Calculated properties

tetragonal ordered Sn0.5Ge0.5O2 (I41/a) by PBEsol -> cell volume per atom 10 Å³/atom
hexagonal TiMo2ReTe8 (P-6m2), at 4 GPa by LDA -> calculated band gap E_g 0.0 eV
Fe2PtPd (P4/mmm) by PBEsol -> DOS near E_F (about ±0.2 eV) 0.669 states/eV per atom, mean magnitude of the group velocity on the Fermi surface 4.583 10⁵ m/s, spin polarization near the Fermi level -50.68 %, largest local magnetic moment (spin contribution) 3.021 Bohr magnetons
MnP-type nickel germanide by PBE -> longest center-to-vertex distance in the Ge coordination polyhedron 2.523 Å